Simulation summary

With r2SCAN meta-GGA, we obtain for the (010) surface of SrBi2Ta2O9 (Aea2) (ending in half a plane of O over Bi, from the bulk band edges) an electron affinity of 3.27 eV. Measurements on SrBi2Ta2O9 (Cmc21) find an electron affinity of 3.4 eV (film, XPS).